{"compound": "TiAlN2", "space_group": "I41/amd", "system": "C trapped at a vacancy of Ti, C next to 1 N, one Al atom moved from its own site to a site of Ti, host N displaced off the lattice sites, including the vacancy's formation, C taken from CH4 with release of H2, removed Ti referred to the pure element", "method": "PBEsol on rescaled r2SCAN geometries", "remark": "not checked against measurements; a site further from the vacancy may bind it more", "solution energy (without zero-point energy) [eV]": 9.04, "solution energy (with zero-point energy from r2SCAN) [eV]": 8.54}